Relaxed structures from a DFT study of Cl at the (11-23)[1-100] symmetric tilt grain boundary in hcp Ru

They can include metastable forms and reference structures, such as a clean host or a free molecule. Learned potentials proposed many of the starting structures, and made any amorphous part.

A slab (ClRu155, net moment 0.5 μB), relaxed in r2SCAN with the first 21 atoms held:
156
Lattice="7.0255 -5.8839 0 7.0255 5.8839 0 0 0 37.92" pbc="T T F"
Ru 7.97 -4.627 17.519
Ru 5.629 1.257 17.519
Ru 10.313 1.257 17.519
Ru 7.13 -2.144 17.993
Ru 4.789 3.74 17.993
Ru 9.473 3.74 17.993
Ru 3.472 0.247 18.628
Ru 8.156 0.247 18.628
Ru 12.84 0.247 18.628
Ru 4.683 -3.158 19.201
Ru 9.366 -3.158 19.201
Ru 7.024 2.726 19.201
Ru 1.205 0.25 19.782
Ru 5.889 0.25 19.782
Ru 10.573 0.25 19.782
Ru 6.915 -2.14 20.409
Ru 4.573 3.744 20.409
Ru 9.257 3.744 20.409
Ru 6.074 -4.626 20.891
Ru 3.732 1.258 20.891
Ru 8.415 1.258 20.891
Cl 2.883 -1.212 4.726
Ru 7.201 -2.762 6.493
Ru 4.856 3.115 6.49
Ru 9.491 3.097 6.468
Ru 3.327 -0.303 6.89
Ru 7.969 -0.308 6.942
Ru 12.639 -0.306 6.945
Ru 4.874 -3.684 7.373
Ru 9.559 -3.675 7.369
Ru 7.228 2.207 7.362
Ru 5.62 -1.213 7.792
Ru 10.289 -1.227 7.779
Ru 7.941 4.684 7.806
Ru 9.571 1.256 8.248
Ru 7.213 -4.617 8.262
Ru 4.869 1.247 8.254
Ru 3.287 -2.155 8.766
Ru 7.985 -2.155 8.795
Ru 5.654 3.722 8.789
Ru 2.51 0.331 9.258
Ru 7.189 0.331 9.257
Ru 11.863 0.329 9.252
Ru 5.63 -3.072 9.743
Ru 10.319 -3.08 9.743
Ru 7.981 2.811 9.744
Ru 4.863 -0.599 10.243
Ru 7.21 5.282 10.243
Ru 9.551 -0.612 10.254
Ru 5.632 1.87 10.748
Ru 10.316 1.869 10.741
Ru 7.969 -4.007 10.75
Ru 2.514 -1.545 11.221
Ru 7.193 -1.545 11.231
Ru 11.879 -1.55 11.227
Ru 3.296 0.926 11.697
Ru 7.983 0.925 11.702
Ru 12.664 0.926 11.7
Ru 4.855 -2.475 12.2
Ru 9.539 -2.473 12.198
Ru 7.199 3.407 12.199
Ru 0.957 0.012 12.698
Ru 5.638 0.011 12.697
Ru 10.326 0.013 12.7
Ru 7.192 -3.4 13.19
Ru 4.85 2.482 13.187
Ru 9.534 2.485 13.186
Ru 3.293 -0.926 13.671
Ru 7.977 -0.925 13.674
Ru 12.661 -0.926 13.672
Ru 2.519 1.544 14.165
Ru 7.204 1.545 14.162
Ru 11.887 1.544 14.161
Ru 5.638 -1.873 14.659
Ru 10.322 -1.875 14.657
Ru 7.981 4.01 14.659
Ru 7.189 -5.273 15.127
Ru 4.847 0.612 15.127
Ru 9.53 0.611 15.128
Ru 7.988 -2.779 15.607
Ru 5.646 3.105 15.607
Ru 10.329 3.105 15.607
Ru 2.514 -0.327 16.122
Ru 7.196 -0.327 16.122
Ru 11.879 -0.327 16.122
Ru 5.647 -3.753 16.642
Ru 3.306 2.131 16.643
Ru 7.989 2.132 16.643
Ru 4.848 -1.287 17.171
Ru 9.532 -1.285 17.171
Ru 7.19 4.598 17.17
Ru 4.513 -1.283 21.234
Ru 9.198 -1.284 21.238
Ru 6.855 4.6 21.233
Ru 8.397 -3.749 21.763
Ru 6.055 2.134 21.766
Ru 10.739 2.133 21.764
Ru 2.163 -0.324 22.285
Ru 6.85 -0.325 22.286
Ru 11.533 -0.326 22.284
Ru 6.06 -2.782 22.801
Ru 3.72 3.104 22.799
Ru 8.4 3.105 22.797
Ru 6.856 -5.269 23.283
Ru 4.516 0.609 23.286
Ru 9.198 0.609 23.281
Ru 3.723 -1.867 23.745
Ru 8.409 -1.87 23.747
Ru 6.065 4.018 23.745
Ru 2.161 1.549 24.237
Ru 6.844 1.552 24.239
Ru 11.527 1.555 24.236
Ru 1.382 -0.916 24.729
Ru 6.069 -0.914 24.736
Ru 10.754 -0.916 24.729
Ru 6.851 -3.387 25.222
Ru 4.511 2.48 25.226
Ru 9.195 2.489 25.216
Ru 3.724 0.002 25.721
Ru 8.406 0.007 25.717
Ru 13.09 0.005 25.721
Ru 4.512 -2.479 26.202
Ru 9.192 -2.477 26.204
Ru 6.848 3.409 26.21
Ru 1.386 0.932 26.685
Ru 6.066 0.933 26.699
Ru 10.749 0.934 26.681
Ru 2.153 -1.542 27.176
Ru 6.845 -1.528 27.193
Ru 11.526 -1.526 27.174
Ru 6.08 -3.988 27.69
Ru 3.737 1.879 27.672
Ru 8.405 1.872 27.667
Ru 4.513 -0.601 28.192
Ru 9.194 -0.605 28.165
Ru 6.849 5.294 28.165
Ru 3.706 -3.073 28.628
Ru 8.398 -3.081 28.661
Ru 6.061 2.808 28.656
Ru 2.18 0.333 29.116
Ru 11.548 0.323 29.126
Ru 6.819 0.34 29.177
Ru 6.103 -2.142 29.667
Ru 10.754 -2.129 29.667
Ru 8.442 3.743 29.663
Ru 6.815 -4.614 30.143
Ru 4.491 1.283 30.064
Ru 9.173 1.263 30.115
Ru 3.692 -1.249 30.541
Ru 8.463 -1.21 30.503
Ru 6.079 4.678 30.54
Ru 4.476 -3.686 30.933
Ru 9.175 -3.721 30.976
Ru 6.868 2.196 30.954
Ru 1.389 -0.256 31.423
Ru 10.764 -0.273 31.432

A slab (ClRu155, net moment 0.2 μB), relaxed in r2SCAN with the first 21 atoms held:
156
Lattice="7.0255 -5.8839 0 7.0255 5.8839 0 0 0 37.92" pbc="T T F"
Ru 7.97 -4.627 17.519
Ru 5.629 1.257 17.519
Ru 10.313 1.257 17.519
Ru 7.13 -2.144 17.993
Ru 4.789 3.74 17.993
Ru 9.473 3.74 17.993
Ru 3.472 0.247 18.628
Ru 8.156 0.247 18.628
Ru 12.84 0.247 18.628
Ru 4.683 -3.158 19.201
Ru 9.366 -3.158 19.201
Ru 7.024 2.726 19.201
Ru 1.205 0.25 19.782
Ru 5.889 0.25 19.782
Ru 10.573 0.25 19.782
Ru 6.915 -2.14 20.409
Ru 4.573 3.744 20.409
Ru 9.257 3.744 20.409
Ru 6.074 -4.626 20.891
Ru 3.732 1.258 20.891
Ru 8.415 1.258 20.891
Ru 7.197 -2.757 6.491
Ru 4.855 3.127 6.491
Ru 9.539 3.127 6.491
Ru 3.278 -0.302 6.943
Ru 7.962 -0.302 6.943
Ru 12.645 -0.302 6.943
Ru 4.871 -3.678 7.36
Ru 9.555 -3.678 7.36
Ru 7.213 2.206 7.36
Ru 5.604 -1.213 7.781
Ru 10.288 -1.213 7.781
Ru 7.946 4.671 7.781
Ru 7.22 -4.616 8.257
Ru 4.878 1.268 8.257
Ru 9.562 1.268 8.257
Ru 3.307 -2.157 8.791
Ru 7.991 -2.157 8.791
Ru 5.649 3.727 8.791
Ru 2.5 0.327 9.254
Ru 7.184 0.327 9.254
Ru 11.867 0.327 9.254
Ru 5.635 -3.075 9.743
Ru 10.319 -3.075 9.743
Ru 7.977 2.809 9.743
Ru 4.867 -0.603 10.242
Ru 9.55 -0.603 10.242
Ru 7.209 5.281 10.242
Ru 7.973 -4.014 10.745
Ru 5.631 1.87 10.745
Ru 10.315 1.87 10.745
Ru 2.511 -1.544 11.229
Ru 7.195 -1.544 11.229
Ru 11.878 -1.544 11.229
Ru 3.299 0.928 11.701
Ru 7.983 0.928 11.701
Ru 12.666 0.928 11.701
Ru 4.856 -2.476 12.199
Ru 9.539 -2.476 12.199
Ru 7.198 3.408 12.199
Ru 0.956 0.012 12.697
Ru 5.64 0.012 12.697
Ru 10.324 0.012 12.697
Ru 7.192 -3.4 13.188
Ru 4.851 2.484 13.188
Ru 9.534 2.484 13.188
Ru 3.294 -0.926 13.672
Ru 7.978 -0.926 13.672
Ru 12.661 -0.926 13.672
Ru 2.52 1.545 14.162
Ru 7.204 1.545 14.162
Ru 11.887 1.545 14.162
Ru 5.639 -1.873 14.659
Ru 10.322 -1.873 14.659
Ru 7.981 4.011 14.659
Ru 7.189 -5.273 15.127
Ru 4.847 0.611 15.127
Ru 9.531 0.611 15.127
Ru 7.988 -2.779 15.607
Ru 5.646 3.104 15.607
Ru 10.33 3.104 15.607
Ru 2.513 -0.327 16.122
Ru 7.196 -0.327 16.122
Ru 11.88 -0.327 16.122
Ru 5.648 -3.753 16.641
Ru 3.305 2.131 16.642
Ru 7.989 2.131 16.642
Ru 4.848 -1.286 17.17
Ru 9.532 -1.285 17.171
Ru 7.19 4.598 17.17
Ru 4.513 -1.283 21.236
Ru 9.198 -1.285 21.238
Ru 6.855 4.6 21.233
Ru 8.397 -3.75 21.763
Ru 6.054 2.133 21.767
Ru 10.739 2.132 21.763
Ru 2.164 -0.324 22.286
Ru 6.849 -0.325 22.286
Ru 11.532 -0.327 22.284
Ru 6.061 -2.782 22.802
Ru 3.72 3.103 22.798
Ru 8.4 3.105 22.796
Ru 6.856 -5.269 23.284
Ru 4.515 0.609 23.286
Ru 9.198 0.612 23.279
Ru 3.723 -1.866 23.747
Ru 8.409 -1.869 23.748
Ru 6.066 4.018 23.743
Ru 2.159 1.548 24.238
Ru 6.844 1.552 24.239
Ru 11.528 1.557 24.233
Ru 1.383 -0.916 24.732
Ru 6.068 -0.915 24.738
Ru 10.754 -0.914 24.728
Ru 6.852 -3.388 25.222
Ru 4.509 2.483 25.224
Ru 9.196 2.49 25.216
Ru 3.725 0.002 25.724
Ru 8.403 0.006 25.712
Ru 13.09 0.004 25.723
Ru 4.512 -2.48 26.207
Ru 9.193 -2.477 26.202
Ru 6.848 3.411 26.21
Ru 1.388 0.931 26.691
Ru 6.064 0.935 26.698
Ru 10.749 0.929 26.671
Ru 2.157 -1.54 27.181
Ru 6.842 -1.528 27.194
Ru 11.529 -1.532 27.169
Ru 6.077 -3.987 27.69
Ru 3.736 1.874 27.669
Ru 8.407 1.876 27.664
Ru 4.506 -0.597 28.21
Ru 9.191 -0.601 28.156
Ru 6.849 5.29 28.164
Ru 3.714 -3.065 28.638
Ru 8.391 -3.075 28.653
Ru 6.064 2.802 28.662
Ru 2.176 0.345 29.124
Ru 11.539 0.321 29.117
Ru 6.828 0.349 29.171
Ru 10.736 -2.132 29.649
Ru 6.101 -2.134 29.666
Ru 8.451 3.746 29.656
Ru 6.819 -4.617 30.149
Ru 4.522 1.311 30.069
Ru 9.181 1.26 30.112
Ru 8.457 -1.213 30.492
Ru 6.065 4.692 30.55
Ru 3.698 -1.276 30.573
Ru 4.493 -3.724 30.934
Ru 9.15 -3.687 31.007
Ru 6.901 2.208 30.959
Ru 1.306 -0.31 31.425
Ru 10.771 -0.294 31.429
Cl 3.403 0.348 32.47
